{"compound": "Ag2Pd6B", "space_group": "P-3m1", "method": "r2SCAN meta-GGA", "density [g/cm³]": 10.83, "cohesive energy [eV/atom]": 4.24, "states at Fermi level [per eV per atom]": 0.30}
{"compound": "GdAgO2", "space_group": "R-3m", "method": "r2SCAN meta-GGA", "largest atomic moment [μB]": 6.86, "magnetisation [T]": 0.00, "lead of parallel spins over the best other order [meV per magnetic atom]": -4.5}
{"compound": "high-temperature clinoenstatite (magnesium metasilicate)", "space_group": "C2/c", "method": "r2SCAN meta-GGA", "computed band gap [eV]": 5.49, "observed": "MgSiO3 (enstatite, Pbca): band gap = 8.8 eV (300 K, normal-incidence specular reflectance)"}
{"compound": "Sc2Ir6B3", "space_group": "R-3m", "method": "GGA-PBE", "computed band gap [eV]": 0.00}